compound & theory & remark & result \\
\hline
Ti(CH3)Cl2 dissociation into TiCl2 and CH3 on the Al-terminated (110) surface of γ-TiAl & rev-vdW-DF2 & the saddle has no imaginary mode on a rigid slab; the saddle is mainly another motion than the bond's breaking & TS Ti···C distance (bond cleavage) 3.97 Å; q_Bader(ads) at the TS -1.26 e; ZPE correction to Ea,fwd -0.02 eV \\
reaction Ti(CH3)(Cp)* → Ti(CH3)* + (Cp)* on Si-terminated C54-TiSi2(111) & rev-vdW-DF2 & - & TS Ti···C distance (bond cleavage) 2.36 Å; TS imaginary mode frequency with a frozen slab (absolute value) 45 cm^-1; q_Bader(ads) at the TS 0.44 e; ZPE correction to Ea,fwd -0.12 eV \\